Computed values

| Crystal | Symmetry | Case | Functional | Remark | Result |
|---|---|---|---|---|---|
| amorphous SiO2 with 4.1 OH per nm² | - | H2 adsorbed on a full inhibitor layer of (dimethylamino)trimethylsilane (bound by SiMe3(NMe2) + H* → SiC3H9* + C2H7N; 2.8 per nm²), 1.45 nm² cell | transition-state theory on r2SCAN+rVV10 | this method missed its lab check on layers' densities and losses; one patch of a glass that a learned potential made; the slab has a lower form | log10 of the prefactor of molecular desorption in s⁻¹ (250 °C) 11.2; log10 of the rate constant of molecular desorption in s⁻¹ (150 °C) 11.9; log10 of the rate constant of molecular desorption in s⁻¹ (250 °C) 11.8; log10 of the rate constant of molecular desorption in s⁻¹ (350 °C) 11.7; log10 of the rate constant of molecular desorption in s⁻¹ (450 °C) 11.6 |
| Si3Ge (P-4m2) with Te on 4.17% of the Si sites (1.5×10²¹ cm⁻³) | - | ordered alloy, periodic array of neutral dopants, site beside 2 Si and 2 Ge, at the undoped r2SCAN lattice, site symmetry mm2, no spin-orbit coupling | r²SCAN | not checked against measurements | computed band gap of the undoped host 0.553 eV |
| gas-phase reaction HfCp2Me2 → HfCp2Me + Me | - | - | ωB97M-V//PBE0-D3(BJ) | not checked against measurements | bond dissociation enthalpy at 298 K 288.9 kJ/mol; Gibbs energy of reaction at 298 K and 1 bar 235 kJ/mol; Gibbs energy of reaction at 500 K and 1 bar 200 kJ/mol; Gibbs energy of reaction at 700 K and 1 bar 166 kJ/mol |
| Si dangling bond (backed by two C and one N) with added H near the interface of nitrided SiO2 on 4H-SiC(11-20) | - | 0.7 Å on the 4H-SiC side of interface 2 | HSE | one site in one model; a lower structure may be missing; this method missed its lab check | passivation reaction energy (negative if exothermic) exchanging atoms with H2 molecules (Fermi level at mid-gap of 4H-SiC) -1.64 eV |
| the gas-phase reaction WO(NMe2)4 → W(O)H(NMe2)3 + MeN=CH2 | - | - | PBE0-D3(BJ) | not checked against measurements | reaction enthalpy at 298 K 123.8 kJ/mol; reaction entropy at 298 K and 1 bar 182 J/(mol K) |
| gas-phase reaction LiEt → Li + Et | - | - | PBE0-D3(BJ) | not checked against measurements | bond dissociation enthalpy at 298 K 146.8 kJ/mol; reaction entropy at 298 K and 1 bar 122 J/(mol K) |
| β-Si$_{3}$N$_{4}$(0001) bearing 6.0 NH$_{2}$ groups and 6.0 NH groups per nm² | - | reaction N-H* + SiH2I2 → N-SiH2I* + HI (first ligand exchange), 1.50 nm² surface cell | rev-vdW-DF2//r2SCAN+rVV10 | not checked against measurements | adsorption energy before reaction (negative if bound) -0.53 eV; reaction energy (from the separated reactants to the separated products) -0.15 eV; reaction energy (from the separated reactants to the adsorbed products, before desorption) -0.84 eV; desorption energy of the gaseous product 0.69 eV |
| a-InGaO (In:Ga = 3:1) | - | In atom (bonded to 5 O; to 6 O without the defect; 2.56 Å from the defect) at interstitial H (charge -1; as a hydroxyl; nearest metals In at 2.6 Å, In at 2.6 Å, In at 2.6 Å, In at 2.8 Å and In at 3.1 Å) | HSE06 on r2SCAN geometries | such values missed their lab check, which had only other elements; a learned potential made the glass; it may ionize in a larger cell; metals trap two of the electrons, and in HSE06 such forms are almost never as stable as charge +1; includes a lasting rearrangement of the glass | quadrupole coupling C_Q of ¹¹⁵In -232 MHz |
| monoclinic ZrO2 | P21/c | Cl on O's site next to interstitial H, charge 0, on the O site with 3 Zr at 2.05 to 2.16 Å | r²SCAN | such values missed their lab check | initial-state O 1s binding-energy shift from the perfect crystal (one atom 3.4 Å from the defect's centre, the lower in value of 2 sorts there) -0.13 eV; initial-state O 1s binding-energy shift from the perfect crystal (one atom 3.4 Å from the defect's centre, the higher in value of 2 sorts there) 0.10 eV; initial-state O 1s binding-energy shift from the perfect crystal (one atom 3.7 Å from the defect's centre) -0.13 eV; initial-state O 1s binding-energy shift from the perfect crystal (one atom 3.8 Å from the defect's centre) 0.02 eV; initial-state O 1s binding-energy shift from the perfect crystal (one atom 4.4 Å from the defect's centre, the lower in value of 2 sorts there) 0.21 eV; initial-state O 1s binding-energy shift from the perfect crystal (one atom 4.4 Å from the defect's centre, the higher in value of 2 sorts there) 0.29 eV |
| cobalt | P6$_{3}$/mmc | interstitial B (B$_{i}$) diffusion, ferromagnetic, highest transition state on the 3D diffusion path, B with 3 Co neighbors | RPBE | rough, from a coarse k-mesh | relaxation volume 9.3 Å³ |
| the gas-phase dissociation CoH(CO)3⁻ → Co(CO)3 + H⁻ | - | - | ωB97M-V//ωB97X-D3(BJ) | not checked against measurements; unsure, as CCSD(T) disagrees; the double hybrid and the other functionals disagree | dissociation energy at 0 K 3.02 eV |
| oxygen vacancy with incorporated hydrogen near the interface between amorphous HfO$_{2}$ and the amorphous InGa$_{3}$Zn$_{2}$O$_{8}$ beneath it | - | depth in a-InGa$_{3}$Zn$_{2}$O$_{8}$ = 1.4 Å, relative to interface 1 | HSE | one site in one model; includes a wider rearrangement of the stack; a lower structure may be missing; the passivant doesn't stay bonded at the defect; its depth differs with its charge; not checked against measurements | passivation reaction energy (negative if exothermic) exchanging atoms with H2 molecules (Fermi level at mid-gap of amorphous InGa3Zn2O8) -1.76 eV |
| gas-phase abstraction Cu(iPr-amd) + H → Cu(CH3CH(CH2)NC(CH3)NCH(CH3)CH3) + H2 | - | iPr-amd: N,N'-diisopropylacetamidinate | transition-state theory with Eckart tunneling on PBE0-D3(BJ)//ωB97X-D3(BJ) | not checked against measurements; the pair may be trapped as a complex | log10 of the rate constant in cm³ molecule⁻¹ s⁻¹ (100 °C, high-pressure limit) -11.3; log10 of the rate constant in cm³ molecule⁻¹ s⁻¹ (200 °C, high-pressure limit) -11.3; log10 of the rate constant in cm³ molecule⁻¹ s⁻¹ (300 °C, high-pressure limit) -11.3; log10 of the rate constant in cm³ molecule⁻¹ s⁻¹ (400 °C, high-pressure limit) -11.3 |
| the gas-phase dissociation 4-MeC6H4NH2 → C6H6N (SMILES Nc1cc[c]cc1) + CH3 | - | parent molecule: 4-methylaniline | CCSD(T)//ωB97X-D3(BJ) | not checked against measurements | bond dissociation energy at 0 K 4.41 eV |
| O vacancy with 2 added H near the a-SiO$_{2}$/a-InGaZnO$_{4}$ interface (model 2) | - | depth in a-SiO$_{2}$ = 1.7 Å, relative to interface 1 | HSE | one site in one model; includes a wider rearrangement of the stack; the passivant doesn't stay bonded at the defect; binding against interstitial H probably comes from the glass's unlike sites, not an attraction; an unsure charge correction; its depth differs with its charge; not checked against measurements | binding energy (positive if bound) relative to 2 separate atoms of interstitial H 5.0 Å into the amorphous SiO2 (Fermi level at mid-gap of amorphous InGaZnO4) 2.37 eV |
| Ir(C2H4)Cp adsorbed on Ir(211) | - | - | rev-vdW-DF2 | this method missed its lab check | formation energy (against Ir(s), CH4(g) and H2(g)) 4.96 eV |
| CuH(ads) on Al-terminated CuAl$_{2}$(001), θ phase | - | - | rev-vdW-DF2 | - | net Bader charge on the adsorbate -1.29 e; work function change on adsorption (one adsorbate per 1.46 nm²) 0.20 eV; highest harmonic wavenumber of the adsorbate 1326 cm-1 |
| a-In–Ga–Zn–O with cation ratio In:Ga:Zn = 2:1:2 | - | O atom (neighbours Zn at 1.94 Å (which has 3 O), In at 2.13 Å (4 O), In at 2.16 Å (5 O), In at 2.37 Å (5 O); 2.38 Å from the defect) at an O vacancy holding one H (charge +1; as H on metal; the missing O was bonded to 3 In and 1 Zn; nearest metals Zn at 1.8 Å, In at 2.2 Å, In at 2.4 Å, In at 2.6 Å and In at 3.2 Å) | r²SCAN | such values missed their lab check; a learned potential made the glass; the sign means little, as η is near 1 | quadrupole coupling C_Q of ¹⁷O 1.54 MHz; field-gradient asymmetry η 0.85 |
| bare C54-TiSi2(001) versus amorphous Si3N4 with 4.3 NH2 and 4.3 NH per nm² | - | initial uptake of bis(acetylacetonato)dioxomolybdenum with no inhibitor, precursor partial pressure 10 Pa | transition-state theory on rev-vdW-DF2//r2SCAN+rVV10 (no better than guessing on published processes) | this method missed its lab check on sticking probabilities; first steps on ideal surfaces, not a film's selectivity; one patch of a glass that a learned potential made; the slab has a lower form; this approach missed its lab check on selectivity; uptake on Si3N4 may be too low; uptake on TiSi2(001) may be too high | log10 of the uptake rate on TiSi2(001) over that on Si3N4 (150 °C) 3.0; log10 of the uptake rate on TiSi2(001) over that on Si3N4 (250 °C) 3.8; log10 of the uptake rate on TiSi2(001) over that on Si3N4 (350 °C) 4.2 |
| the gas-phase ion-pair formation e⁻ + Al(SiH3)Cl2 → AlCl2⁻ + SiH3⁺ + e⁻ | - | - | ωB97M-V//ωB97X-D3(BJ) | not checked against measurements | thermochemical threshold energy at 0 K 8.61 eV |
| 4H-silicon carbide | - | O-for-C substitution, Wyckoff 2b site with 4 Si neighbours, mean distance 1.88 Å, under the most favourable growth conditions, Δμ_O = -4.53 eV and Δμ_C = -0.59 eV relative to the elemental phases | r2SCAN with HSE06 band edges | not checked against measurements | formation energy with Fermi level at valence band top (charge +2) -0.53 eV; formation energy with Fermi level at valence band top (charge +1) 1.63 eV; formation energy with Fermi level at valence band top (charge 0) 4.27 eV; formation energy with Fermi level in mid gap 2.61 eV |
| bare W(110) | - | reaction [C5H14NSi]* + SiH2I2 → I* + [C5H14NSi]SiH2I* at a full inhibitor layer of (dimethylamino)trimethylsilane (bound by SiMe3(NMe2) → SiC5H14N* + ½ H2; 2.0 per nm²), 1.48 nm² cell | r2SCAN+rVV10 | - | reacting Si-N distance at the transition state 2.19 Å; reacting Si-I distance at the transition state 2.84 Å; reacting I-W distance at the transition state 3.12 Å |
| a-In–Ga–Zn–O with cation ratio In:Ga:Zn = 1:1:2 | - | O atom (bonded to 1 In and 3 Zn; 3.41 Å from the defect) at an O vacancy (charge 0; the missing O was bonded to 1 In, 1 Ga and 2 Zn; nearest metals In at 1.5 Å, Zn at 2.2 Å, Zn at 2.3 Å, Ga at 2.7 Å and Zn at 3.5 Å) | r²SCAN | not checked against measurements; a learned potential made the glass; with the core hole its sign may differ | initial-state O 1s binding-energy shift (relative to its element's mean in the defect-free film) 0.04 eV; initial-state O 1s binding-energy shift (relative to the same atom without the defect) -0.12 eV |
| SiGe (F-43m) with Al on 3.7% of the Si sites (8.7×10²⁰ cm⁻³) | - | ordered alloy, periodic array of neutral dopants, at the undoped r2SCAN lattice, no spin-orbit coupling | LAK on r2SCAN geometries | not checked against measurements | shift of the valence band edge on doping (aligned at the host's cores) 0.142 eV; spectral weight kept by the valence band edge 93 %; share of the valence band edge on Al 3.2 %; shift of the conduction band edge on doping (aligned at the host's cores) 0.064 eV; spectral weight kept by the conduction band edge 99 %; share of the conduction band edge on Al 1.0 % |
| Cl-terminated Si(001)-(2×1) | - | band of the antisymmetric Si-Cl stretch of Cl bonded to Si (2 modes per cell) at the reacting site after the step SiCl2(g) + Cl* → SiCl3* (at a surface Ge atom next to Si), cell area 2.4 nm² | rev-vdW-DF2 | the product may have lower forms | mean length of the stretching bonds 2.048 Å |
| B3 aluminum antimonide | - | Sn-for-Al substitution | DD-RSH-CAM | - | distance from the Sn atom to its nearest neighbour, Sb (charge 0) 2.84 Å; displacement of the Sn atom from the lattice site (charge 0) 0.06 Å; distance from the Sn atom to its nearest neighbour, Sb (charge -1) 2.83 Å; displacement of the Sn atom from the lattice site (charge -1) 1.67 Å |
| wz-AlN:Ca,Hf with 8.33% Ca and 8.33% Hf as percentages of all cation sites | - | (0001) film, equibiaxial strain +1%, one SQS realization, cell contents Al$_{40}$Ca$_{4}$Hf$_{4}$N$_{48}$ | r2SCAN+rVV10 | - | mean Born effective charge of N (perpendicular to c) -2.62 e; mean Born effective charge of N (along c) -2.81 e |
| gas-phase addition MoO2(acac)2 + NH3 → MoO(acac)2(NH2)(OH) | - | acac: acetylacetonate | ωB97X-D3(BJ) | - | activation entropy at 298 K and 1 bar (from separated reactants, singlet path) -161.9 J/(mol K); zero-point contribution to the activation enthalpy (from separated reactants, singlet path) -0.8 kJ/mol |
| bare Mo(110) | - | O atom (bonded to Ru, and to 3 Mo of the surface; one of 3 alike) of intact adsorbed RuO4, coverage 0.89 per nm² | r2SCAN+rVV10 | partly dissociated, with a bond stretched by over 18%; at best metastable, as a reacted form is lower | bond length O-Ru 2.08 Å; shortest bond length O-Mo (to the surface) 2.07 Å; longest bond length O-Mo (to the surface) 2.19 Å; height above the adsorbate-free surface's top heavy atom 1.3 Å |
| aqueous cleavage of the As-O bond of As(OH)2-OAs(OH)2 (a cluster model of the native oxide of a III-V compound of As) by OH⁻ | - | microsolvated by 3 extra waters, 1 mol/L etchant, associative route | PBE0-D3(BJ)/SMD//B3LYP-D4 | this method missed its lab check | Gibbs energy barrier at 25 °C (largest rise from the reactants or any minimum reached first) 61.0 kJ/mol; log10 of the Eyring rate per bond in s⁻¹ (25 °C, 1 mol/L of etchant) 2.1 |
| aqueous conversion of [Zn(NH2OH)2(H2O)4]²⁺ (octahedral, singlet, ligand bound by 1 O on N and 1 amine N, protonated at O on N and amine N) to [Zn(NH2OH)2(H2O)3]²⁺ (trigonal bipyramidal, singlet, ligand bound by 1 O on N and 1 amine N, protonated at O on N and amine N) | - | balanced by liquid water; ligand, in any protonation state: hydroxylamine | r2SCAN-D4/SMD//B3LYP-D4 with no outer waters | not checked against measurements; a structure keeps a stray imaginary mode | standard Gibbs energy change at 25 °C 17.0 kJ/mol |
| monoclinic HfO2 | P21/c | Ba on Hf's site next to N on O's site, charge +2, at a 3-fold site of O, C1 symmetry, local vibrational mode: the highest of 2, mainly a stretch of O-N | HSE06 at r2SCAN's lattice | its lab check passed, but had no case like this | harmonic wavenumber 1197 cm-1 |